First-principles data

DFT-r2SCAN run on YRu2RhGa4 (R-3m) finished: bulk modulus B = 135 GPa
DFT-r2SCAN run on orthorhombic Y3RuPt2In2Sn (Amm2) (remark: metallic, and in good metals electrons carry most of the heat) finished: Pugh's ductility index (B/G) = 2.58, longitudinal elastic wave velocity (v_l) = 4.19 km/s, transverse wave speed c_T = 2.12 km/s, mean sound velocity v_m = 2.37 km/s, Debye temperature θ_D = 254 K, κ_min = 0.61 W/mK